We ran HISS + transition-state theory with r2SCAN prefactors on a-In-Al-Zn-O (In:Al:Zn = 3:1:2) containing an H_i defect (average over sites) (remark: a learned potential made the glass; not checked against measurements; leaves out hops that are too fast for the theory, which lowers the mean) and found that its log10 of the lowest-barrier hop's rate per second (charge +1, the proton moves to another O, at 100 °C) is 3.8, its log10 of the lowest-barrier hop's rate per second (charge +1, the proton moves to another O, at 250 °C) is 6.4 and its log10 of the lowest-barrier hop's rate per second (charge +1, the proton moves to another O, at 400 °C) is 7.9. When the reaction HCl(g) → HCl(surface, split or whole) on tetragonal SrTiO3(001) (SrO termination), clean at the outset, carrying 0.8 adsorbed HCl per nm² (surface unit cell of 1.21 nm²) is calculated with HSE06//r2SCAN+rVV10 (remark: not checked against measurements), the mean reaction energy (from zero up to this coverage) is -2.58 eV. We ran r2SCAN+rVV10 + harmonic transition-state theory on rescaled r2SCAN geometries and vibrations on N migration by the interstitial mechanism in Ta (space group Im-3m) (under 1 bar of N2, as if the solution stayed dilute and no compound formed) (remark: the same calculation in r2SCAN missed its lab check on diffusivities; beyond the dilute limit, so only a formal value) and found that its log10 of the permeability in atoms/(m s) (100 °C) is 38.9, its log10 of the permeability in atoms/(m s) (400 °C) is 29.6 and its log10 of the permeability in atoms/(m s) (800 °C) is 25.4. We ran DFT-r2SCAN on an O atom (bonded to 1 In and 2 Ga; 2.32 Å from the defect) at interstitial H (charge -1; as a hydroxyl; nearest metals Ga at 2.5 Å, Ga at 2.6 Å, In at 2.9 Å, In at 3.1 Å and Ga at 3.3 Å) in amorphous indium gallium oxide with an atomic In:Ga ratio of 1:2 (remark: not checked against measurements; a learned potential made the glass; it may ionize in a larger cell; metals trap two of the electrons, and in HSE06 such forms are almost never as stable as charge +1; without the cell's charged background, about 0.2 eV higher per unit of positive charge; with the core hole its sign may differ) and found that its initial-state O 1s binding-energy shift (relative to its element's mean in the defect-free film) is -0.07 eV and its initial-state O 1s binding-energy shift (relative to the same atom without the defect) is 0.17 eV. When the band of the O-H stretch of hydrogen-bonded OH bonded to two Hf (one mode per cell) at the reacting site after the step O-H* + ZrCl4 → O-ZrCl3* + HCl on hydroxylated m-HfO2(-111) (2.3 terminal OH and 2.3 μ-OH per nm²) (1.3 nm² supercell) is calculated with r2SCAN+rVV10 (remark: not checked against measurements; the product may have lower forms), the infrared intensity (per cell, field normal to the surface) is 27 km/mol. When a vacancy on the O sublattice complexed with Ge substituting for Y in cubic yttrium oxide (charge -2, spin 1/2, on the Y site with 6 O at a mean 2.28 Å, about C1 symmetry, nucleus: Ge with 1 O at 1.93 Å and 1 Y at 2.94 Å, part of the defect and with the most spin) is calculated with r2SCAN on HSE06 geometries, the quadrupole coupling eQVzz/h of ⁷³Ge is 107 MHz and the net spin on the atom (in its Voronoi cell) is 0.617 electrons. We ran r2SCAN+rVV10 on a gain peak (mostly the scissor of CH2 bonded to two C) in the infrared difference spectrum (after less before, reacting groups only, field normal to the surface, 20 cm-1 line width) of the step Si-H* + Ru(EtCp)(dmpd) → Si-Ru(EtCp)* + Hdmpd (dmpd = 2,4-dimethylpentadienyl) on H-terminated Si(100)-(2×1) (one H per dimer atom) (1.2 nm² supercell) (remark: the product may have lower forms) and found that its harmonic wavenumber is 1454 cm-1. When the reaction Nb-O + HF → Nb-F + H-O of one molecule with one Nb-O bond in amorphous Nb2O5 network (for one representative 1.83 Å Nb–O bond, attacked Nb coordinated by 5 O, leaving O by 2 Nb, Nb–O–Nb angle 136°) is calculated with rev-vdW-DF2 on r2SCAN+rVV10 geometries (remark: barely checked against measurements; a learned potential made the glass; other bonds change too; probably about 0.2 eV too low, to judge by coupled cluster on molecules; the search is unsure in glasses with a metal; the attacked bond doesn't fully break; a higher saddle may lie on the way), the transition-state energy (relative to the free gas and the empty glass) is 0.38 eV and the activation barrier (from the molecule's lowest state beside the bond) is 0.86 eV. We ran rev-vdW-DF2 on Hf(MeCp)2 adsorbed on Hf/N-terminated HfN(100) and found that its net Bader charge on the adsorbate is -0.18 e, its work function change on adsorption (one adsorbate per 1.54 nm²) is -0.13 eV and its highest harmonic wavenumber of the adsorbate is 3153 cm-1. When ScI3 adsorbed on Al/Sc-terminated Al3Sc(111) precovered with 16.4 Al per nm² (1.16 nm² cell) is calculated with rev-vdW-DF2 (remark: the surface itself rearranges), the net Bader charge on the adsorbate is -0.62 e, the work function change on adsorption is 0.22 eV and the highest harmonic wavenumber of the adsorbate is 200 cm-1. We ran rev-vdW-DF2 on Al(N(CH3)2)3 adsorbed on Al/Ni-terminated NiAl(110) precovered with 1.2 iPr-amd per nm² (1.64 nm² cell, iPr-amd: N,N'-diisopropylacetamidinate) (remark: this method missed its lab check on clean surfaces) and found that its adsorption energy (negative if bound) is -1.64 eV and its change in adsorption energy from the clean surface (positive if weaker) is 0.93 eV. When an O atom (neighbours Ga at 1.80 Å (which has 4 O), Ga at 1.85 Å (4 O), Ga at 1.93 Å (5 O)) in a-In–Ga–Zn–O with cation ratio In:Ga:Zn = 1:4:1 (pristine structure from quench run 7) is calculated with HSE06 ΔSCF on r2SCAN geometries (remark: not checked against measurements; a learned potential made the glass), the core-level O 1s binding-energy shift (relative to its element's mean in the defect-free film) is 0.80 eV. We ran PBEsol ΔSCF on r2SCAN+rVV10 geometries on an O atom (in OH; bonded to H, and to 2 Al of the surface) of the adsorbed product of the step H2O → OH* + H* (H2O dissociates at a bond to H) on bare Al(111) (coverage 0.91 per nm²) (remark: not checked against measurements; the product may have lower forms) and found that its core-level O 1s binding-energy shift (relative to O bonded to 2 H in gaseous H2O, after adding the adsorbate-free surface's work function) is -3.75 eV. We ran DFT-r2SCAN on a perfect crystal of bcc Mo (pulled normal to (332) at 0 K with the lateral lattice held and no shear, in its smallest cell, which allows no slip) and found that its mean lateral stress (at the highest normal stress, tension positive) is 30.1 GPa. When the Si–N scission reaction between F⁻ and a water-solvated silicon nitride cluster (SiF3-N(SiH3)2) (extra explicit waters: 2, etchant: 1 M, mechanism: associative) is calculated with LC-ωPBE-D3(BJ)/SMD//B3LYP-D4 (remark: this method missed its lab check), the Gibbs energy of the first intermediate relative to the separated reactants (adduct, 25 °C) is -39.3 kJ/mol, the Gibbs energy of the second transition state relative to the separated reactants (Si-O forms, 25 °C) is -12.3 kJ/mol, the Gibbs energy of the second intermediate relative to the separated reactants (adduct, 25 °C) is -22.3 kJ/mol, the Gibbs energy of the third transition state relative to the separated reactants (2 H transfers, 25 °C) is 11.0 kJ/mol, the Gibbs energy of the third intermediate relative to the separated reactants (adduct, 25 °C) is -44.8 kJ/mol and the Gibbs energy of the fourth transition state relative to the separated reactants (Si-N breaks, 25 °C) is -36.8 kJ/mol. We ran r2SCAN+rVV10 on r2SCAN geometries on the recoil ejection of ZnCl from the surface of HCl-modified a-InGaZnO4 (7.7 HCl per nm² added to the bare surface) (outward-normal kick to the whole ZnCl group incl. shared ligands, 1 Zn-O, 2 Zn-Cl and 1 Cl-Zn bonds to the surface, Zn 0.91 Å below the highest atom, 1.16 nm² cell, 0 K) (remark: not checked against measurements; a learned potential made the glass) and found that its frozen-atom removal energy (to take neutral ZnCl far away with every atom frozen) is 7.40 eV. When an O atom (in C2H7O3Si; bonded to H and Si; donating an H bond to O) of the adsorbed product of the step O-Si(OMe)3* + H2O → O-Si(OH)(OMe)2* + MeOH (earlier: Si(OMe)4 binds at O-H and loses OMe as MeOH) on amorphous SiO2 with 4.1 OH groups/nm² (coverage = 0.69/nm2) is calculated with HSE06 ΔSCF on r2SCAN+rVV10 geometries (remark: not checked against measurements; one small patch, and a learned potential made the glass; the surface is metastable, as it has a lower form; the product may have lower forms), the core-level O 1s binding-energy shift (relative to O bonded to 2 H in gaseous H2O) is -1.92 eV. When C on O's site next to W on Hf's site in HfZrO4 (space group Pc) (polar orthorhombic phase, Hf and Zr in alternate (001) planes, charge -1, spin 1/2, on the O site with 1 Hf and 2 Zr at a mean 2.11 Å, about C1 symmetry, nucleus: C with 1 W at 1.79 Å and 2 Zr at 2.15 to 2.22 Å, part of the defect, 1.79 Å from the atom with the most spin) is calculated with DD-PBE0 on HSE06 geometries, the isotropic ¹³C hyperfine coupling a is -12.7 MHz, the axial ¹³C hyperfine coupling b (A∥ = a + 2b) is 4.44 MHz and the net spin on the atom (in its Voronoi cell) is -0.061 electrons. We ran r2SCAN ΔSCF on a vacancy on the As sublattice complexed with Si substituting for Al in zinc-blende aluminum arsenide (space group F-43m) (charge 0, atom: Al with 3 As at 2.47 to 2.52 Å, 2.1 Å from the defect) (remark: such values missed their lab check, which had only other elements; one k-point can split like atoms by about 0.3 eV) and found that its core-level Al 2p binding-energy shift (relative to the perfect crystal) is 0.04 eV, its initial-state part of the Al 2p shift (relative to the perfect crystal) is 0.48 eV and its final-state (screening) part of the Al 2p shift (relative to the perfect crystal) is -0.44 eV. When HCHO* on hfac-precovered Ir(111) (1.9 hfac/nm²) (1.61 nm² cell, hfac: hexafluoroacetylacetonate) is calculated with rev-vdW-DF2, the net Bader charge on the adsorbate is -0.39 e, the work function change on adsorption is -0.08 eV and the highest harmonic wavenumber of the adsorbate is 3028 cm-1. When the reaction NiCp(NO)* + H* → Ni(NO)* + CpH* on Ni(111) is calculated with harmonic transition-state theory on optB88-vdW//rev-vdW-DF2 (remark: the same calculation in rev-vdW-DF2 missed its lab check on barriers; a ligand is bound by another atom than usual; the path's real top is probably higher; only an estimate, as no saddle converged), the log10 of the backward rate constant in s⁻¹ (300 °C, per site at unit coverages) is 7.6. We ran RPBE-D3//r2SCAN+rVV10 on PH3 on GaAs(100) (2×2) with As dimers each bearing a single H (associative (non-dissociative) adsorption at 0.78 nm⁻²) (remark: not checked against measurements) and found that its adsorption energy (negative if bound) is -0.27 eV. When an O atom (bonded to 1 Ga at 1.98 Å and 3 Hf at 2.19 to 2.35 Å; 2.2 Å from the defect's centre; 1.4 Å into the amorphous HfO2 from the interface) at an O vacancy (charge +2; 2.0 Å into the amorphous HfO2 from the interface) in a stack of a-HfO2/a-InGa3Zn2O8 stack is calculated with HSE06 ΔSCF (remark: atoms' shifts narrowly missed their lab check; one small model of the interface), the core-level O 1s binding-energy shift (relative to the mean line inside the amorphous HfO2 without the defect) is 1.26 eV. When a C atom (in C6H16NSi; bonded to H, N and 2 C; C-N 1.51 Å, C-C 1.52 to 1.53 Å) of reacted SiH3(NiPr2) (split into C6H16NSi (on Ga and O) and H (on Ga)) on bare (010) β-Ga2O3 (coverage = 0.73/nm2) is calculated with r2SCAN+rVV10 (remark: the surface is metastable, as it has a lower form; other products may be lower), the bond length C-H is 1.09 Å and the height above the adsorbate-free surface's top heavy atom is 2.4 Å.